First-principles data

According to r2SCAN meta-GGA, a tin-on-hafnium substitution in monoclinic HfO2 (charge state q = 0) has a distance between Sn and its nearest O neighbour of 2.04 angstrom, a Sn–O stretching force constant for the nearest O atom of 9.1 eV/Å², an interatomic distance r_Sn–O (2nd nearest O) of 2.05 angstrom, a bond-stretching force constant between tin and its 2nd closest oxygen atom of 8.2 eV/Å², a 3rd shortest Sn–O interatomic distance of 2.11 angstrom and a Sn–O bond-stretching force constant k (3rd closest O atom) of 5.3 eV/Å².